A neutral As atom on N's site in H-covered AlN(000-1) (H on three of every four top atoms, 1.00 nm² cell) was studied in HSE06-D3(BJ)//r2SCAN+rVV10 (remark: r2SCAN+rVV10 missed its lab check; includes a rearrangement of the surface), where its segregation energy from the fifth atomic layer to the top atomic layer (a covered site) (negative if favourable) equals -1.29 eV, its segregation energy from the fifth atomic layer to the top atomic layer (a threefold site) (negative if favourable) equals -2.92 eV and its E_seg (layer 5 → layer 3), negative if favourable equals -0.09 eV.